Al3In2P4Sb (P1)
functional: WC
remark: doubtful: it includes the strain energy of another functional's geometry
formation energy referenced to the I-4 phases of In5P4Sb and Al5P4Sb: 3.702 meV per atom

In3GaPAs3 (P3m1)
functional: PBE0
computed E_g: 1.1 eV

4H-ZnS (P63mc), +0.5% uniaxial strain along [0001]
functional: HSE
computed direct band gap: 3.283 eV
strain energy per atom: 0.330 meV per atom
tension-positive uniaxial stress: 0.909 GPa
expt.: unstrained ZnS (4H, P63mc): band gap 3.85 eV

Ti3Zn2Ga (P4/mmm)
functional: HSE
electronic DOS in a window of about ±0.2 eV centered on the Fermi energy: 0.672 states/eV per atom

Ta3NbCo2 (Fmm2)
functional: GGA-PBEsol
Debye temperature Θ_D from the average sound velocity: 327.8 K

V2S3Se (Pm)
functional: r2SCAN+rVV10
electronic DOS in a window of about ±0.2 eV centered on the Fermi energy: 0.367 states/eV per atom
spin polarisation near the Fermi level: 80.01 %
largest on-site spin moment: 1.149 Bohr magnetons

In2Ga2SeS3 (Pm)
functional: GGA-PBEsol
remark: doubtful
relative permittivity ε_r (electronic contribution, averaged over directions): 8.587
zero-frequency electronic refractive index (directional average): 2.930

CsRbH4N2 (Pm), -1.5% biaxial strain in the (001) plane
functional: GGA-PBEsol
frequency of the lowest Γ-point optical mode (negative values denote imaginary frequencies): 44.33 cm-1
relative permittivity ε_r (electronic contribution, averaged over directions): 2.990
zero-frequency electronic refractive index (directional average): 1.729

ScZrCu2Ga2 (P-6m2), on the lattice of YZrCu2Ga2
functional: GGA-PBEsol
electronic DOS in a window of about ±0.2 eV centered on the Fermi energy: 0.752 states/eV per atom
intraband plasma frequency ω_p (isotropic average): 2.950 eV
ħω_p,ab: 2.896 eV
c-axis unscreened plasma energy: 3.057 eV
ρ_0λ averaged over transport directions: 14.23 10⁻¹⁶ Ω m²
(ρλ)_ab: 15.92 10⁻¹⁶ Ω m²

Mo2Fe (P-3m1), at 2.5 GPa
functional: PBEsol+SOC
electronic DOS in a window of about ±0.2 eV centered on the Fermi energy: 0.859 states/eV per atom
largest on-site spin moment: 2.003 Bohr magnetons
maximum on-site orbital magnetic moment (absolute value): 0.065 Bohr magnetons

NaScAg2Cl6 (R3), +1.5% biaxial strain in the (0001) plane
functional: DD-RSH-CAM
computed E_g: 6.3 eV

Cu2CdSiTeS3 (Cm)
functional: GGA-PBEsol
atomic volume: 21 Å³ per atom

Sn4Se3S (Cm)
functional: PET-MAD-S 1.6 (machine-learned potential)
remark: doubtful: it includes the strain energy of another functional's geometry
formation energy referenced to the P21/m phases of SnS and SnSe: 2.63 meV per atom

Ti4WRu3 (P4/mmm)
functional: mBEEF
electronic DOS in a window of about ±0.2 eV centered on the Fermi energy: 0.518 states/eV per atom

AgCuFe2O4 (P-6m2)
functional: GGA-PBEsol
frequency of the lowest Γ-point optical mode (negative values denote imaginary frequencies): 51.87 cm-1

MgGeN2 (magnesium germanium nitride) (I-42d)
functional: GLLB-SC
electron effective mass: 0.27 mₑ